DFT results

hexagonal Sc₂GaTiO₅ (P6₃/mmc, No. 194); r²SCAN+U; density: 4.35 g cm⁻³; formation energy ΔE_cp relative to the most competing phases: 369 meV per atom; D(E_F): 0.17 per eV per atom
cubic Fe₂Al₃Si (Fd-3m, No. 227); r2SCAN; density: 4.75 g cm⁻³; formation energy ΔE_cp relative to the most competing phases: 8 meV per atom; atomisation energy per atom: 4.38 eV/atom; D(E_F): 0.32 per eV per atom
tetragonal Zr₃Si (P4₂/n, No. 86), no spin; r2SCAN; density: 6.06 g cm⁻³; atomisation energy per atom: 6.03 eV/atom; D(E_F): 1.02 per eV per atom
triclinic Hf₂GeO₂ (P-1, No. 2); r2SCAN; density: 10.70 g cm⁻³; formation energy ΔE_cp relative to the most competing phases: 76 meV per atom; atomisation energy per atom: 6.94 eV/atom; D(E_F): 0.14 per eV per atom